We ran the study of a defect (r2SCAN, against HSE06's band edges) on Rh at the Zr position in Zr2ON2 (C2/m) and found that its ΔH_f of the defect at E_F = E_VBM + E_g/2 in its most favorable growth limit is 3.46 eV, its defect-related photoluminescence (PL) peak energy is 1.11 eV and its classical capture barrier is 0.54 eV.